At the PBEsol level, Pt2NiAgGa4 [Pm] shows an average distance from the Ni site to its 10 nearest neighbors of 2.634 Å.